When BaPdAuGe2 (No. 129) is calculated with DFT (r2SCAN), the shear modulus μ is 32.1 GPa, the Young's modulus is 85.1 GPa, the Poisson's ratio (μ) is 0.32, the theoretical density is 8.91 g/cm^3, the bulk modulus is 80.9 GPa and the universal anisotropy factor A$_U$ is 0.63. We ran DFT (r2SCAN) on AgRhZr$_4$ (P4/mmm, tetragonal) and found that its shear modulus μ is 47.1 GPa, its Young's modulus is 125 GPa, its Poisson's ratio (μ) is 0.33, its theoretical density is 7.83 g/cm^3, its bulk modulus is 122 GPa and its universal anisotropy factor A$_U$ is 0.33. When Zn$_3$Ag (Pmm2, orthorhombic) is calculated with DFT (r2SCAN), the shear modulus μ is 45.5 GPa, the Young's modulus is 119 GPa, the Poisson's ratio (μ) is 0.30, the theoretical density is 8.50 g/cm^3, the bulk modulus is 101 GPa and the universal anisotropy factor A$_U$ is 0.10. We ran DFT (r2SCAN) on BaPd2S4 (P21/m) and found that its shear modulus μ is 21.2 GPa, its Young's modulus is 56.1 GPa, its Poisson's ratio (μ) is 0.32, its theoretical density is 5.05 g/cm^3, its bulk modulus is 50.5 GPa and its universal anisotropy factor A$_U$ is 0.69. When VHfF$_6$ (Fm$\bar{3}$m, cubic) is calculated with r2SCAN+U, the shear modulus μ is 35.5 GPa, the Young's modulus is 93.2 GPa, the Poisson's ratio (μ) is 0.31, the theoretical density is 4.22 g/cm^3, the bulk modulus is 83.2 GPa and the universal anisotropy factor A$_U$ is 7.2. We ran DFT (r2SCAN) on W$_4$InSe$_8$ (F$\bar{4}$3m, cubic) and found that its shear modulus μ is 45.7 GPa, its Young's modulus is 116 GPa, its Poisson's ratio (μ) is 0.27, its theoretical density is 8.83 g/cm^3, its bulk modulus is 85.9 GPa and its universal anisotropy factor A$_U$ is 0.19. When K$_2$PbS$_2$O$_8$ (R$\bar{3}$m, rhombohedral) is calculated with DFT (r2SCAN), the shear modulus μ is 22.7 GPa, the Young's modulus is 58.7 GPa, the Poisson's ratio (μ) is 0.30, the theoretical density is 4.37 g/cm^3, the bulk modulus is 47.7 GPa and the universal anisotropy factor A$_U$ is 0.32. Measurements on K2PbS2O8 (R-3m) find a density of 4.36 g/cm³ (trigonal, powder, calculated from lattice parameters, X-ray). We ran r2SCAN+U on Mg6FeVO8 (Cmmm) and found that its shear modulus μ is 103 GPa, its Young's modulus is 258 GPa, its Poisson's ratio (μ) is 0.25, its theoretical density is 4.13 g/cm^3, its bulk modulus is 171 GPa and its universal anisotropy factor A$_U$ is 0.68. When NaCoPO4 (P21/c) is calculated with r2SCAN+U, the shear modulus μ is 19.7 GPa, the Young's modulus is 52.3 GPa, the Poisson's ratio (μ) is 0.33, the theoretical density is 3.04 g/cm^3, the bulk modulus is 48.4 GPa and the universal anisotropy factor A$_U$ is 0.43. When AlTiIr$_2$ (I4/mmm, tetragonal) is calculated with DFT (r2SCAN), the shear modulus μ is 132 GPa, the Young's modulus is 338 GPa, the Poisson's ratio (μ) is 0.28, the theoretical density is 13.4 g/cm^3, the bulk modulus is 251 GPa and the universal anisotropy factor A$_U$ is 0.25. We ran DFT (r2SCAN) on Ru$_3$YbB$_2$ (P6/mmm, hexagonal) and found that its shear modulus μ is 99.8 GPa, its Young's modulus is 261 GPa, its Poisson's ratio (μ) is 0.31, its theoretical density is 10.6 g/cm^3, its bulk modulus is 228 GPa and its universal anisotropy factor A$_U$ is 0.41. We ran DFT (r2SCAN) on CoAl3 (P63/mmc) and found that its shear modulus μ is 80.3 GPa, its Young's modulus is 202 GPa, its Poisson's ratio (μ) is 0.26, its theoretical density is 4.22 g/cm^3, its bulk modulus is 140 GPa and its universal anisotropy factor A$_U$ is 0.46. We ran r2SCAN+rVV10 on Ge$_8$Te$_7$Se (R3m, rhombohedral) and found that its shear modulus μ is 27.5 GPa, its Young's modulus is 66.1 GPa, its Poisson's ratio (μ) is 0.20, its theoretical density is 6.02 g/cm^3, its bulk modulus is 33.2 GPa and its universal anisotropy factor A$_U$ is 2.7. When Ca2ScNbO6 (C2/m) is calculated with DFT (r2SCAN), the shear modulus μ is 92.0 GPa, the Young's modulus is 233 GPa, the Poisson's ratio (μ) is 0.27, the theoretical density is 4.23 g/cm^3, the bulk modulus is 167 GPa and the universal anisotropy factor A$_U$ is 0.10. We ran r2SCAN+rVV10 on ZrK$_2$S$_4$ (Pbca, orthorhombic) and found that its shear modulus μ is 13.9 GPa, its Young's modulus is 35.2 GPa, its Poisson's ratio (μ) is 0.27, its theoretical density is 2.74 g/cm^3, its bulk modulus is 24.7 GPa and its universal anisotropy factor A$_U$ is 0.50. We ran DFT (r2SCAN) on Rb2K2RuO4 (C2/m) and found that its shear modulus μ is 12.1 GPa, its Young's modulus is 32.5 GPa, its Poisson's ratio (μ) is 0.34, its theoretical density is 3.81 g/cm^3, its bulk modulus is 31.5 GPa and its universal anisotropy factor A$_U$ is 8.1. When AuCu$_4$Sc (F$\bar{4}$3m, cubic) is calculated with DFT (r2SCAN), the shear modulus μ is 54.9 GPa, the Young's modulus is 146 GPa, the Poisson's ratio (μ) is 0.33, the theoretical density is 10 g/cm^3, the bulk modulus is 146 GPa and the universal anisotropy factor A$_U$ is 0.01. When Ga$_4$Mg$_7$Sr$_3$ (C2/m, monoclinic) is calculated with DFT (r2SCAN), the shear modulus μ is 26.2 GPa, the Young's modulus is 64.2 GPa, the Poisson's ratio (μ) is 0.23, the theoretical density is 3.36 g/cm^3, the bulk modulus is 38.6 GPa and the universal anisotropy factor A$_U$ is 0.97. When kappa-phase NiW$_4$Hf$_9$ is calculated with DFT (r2SCAN), the shear modulus μ is 61.7 GPa, the Young's modulus is 163 GPa, the Poisson's ratio (μ) is 0.32, the theoretical density is 14.5 g/cm^3, the bulk modulus is 154 GPa and the universal anisotropy factor A$_U$ is 0.01. When C$_{14}$H$_9$Cl$_2$N (P$\bar{1}$, triclinic) is calculated with r2SCAN+rVV10, the shear modulus μ is 4.3 GPa, the Young's modulus is 11.6 GPa, the Poisson's ratio (μ) is 0.34, the theoretical density is 1.58 g/cm^3, the bulk modulus is 11.8 GPa and the universal anisotropy factor A$_U$ is 4.7. We ran DFT (r2SCAN) on MnSc$_6$P$_2$ (P$\bar{6}$2m, hexagonal) and found that its shear modulus μ is 52.2 GPa, its Young's modulus is 128 GPa, its Poisson's ratio (μ) is 0.23, its theoretical density is 3.65 g/cm^3, its bulk modulus is 77.5 GPa and its universal anisotropy factor A$_U$ is 0.34. We ran r2SCAN+U on VSnCrO$_6$ (P4$_2$nm, tetragonal) and found that its shear modulus μ is 104 GPa, its Young's modulus is 271 GPa, its Poisson's ratio (μ) is 0.29, its theoretical density is 5.56 g/cm^3, its bulk modulus is 217 GPa and its universal anisotropy factor A$_U$ is 2.0. We ran r2SCAN+rVV10 on C$_2$H$_{12}$F$_6$N$_2$Si (Pnnm, orthorhombic) and found that its shear modulus μ is 4.8 GPa, its Young's modulus is 13.2 GPa, its Poisson's ratio (μ) is 0.38, its theoretical density is 1.73 g/cm^3, its bulk modulus is 17.1 GPa and its universal anisotropy factor A$_U$ is 1.3. We ran DFT (r2SCAN) on NiGe2 (Pnnm) and found that its shear modulus μ is 61.3 GPa, its Young's modulus is 157 GPa, its Poisson's ratio (μ) is 0.28, its theoretical density is 7.37 g/cm^3, its bulk modulus is 116 GPa and its universal anisotropy factor A$_U$ is 0.94.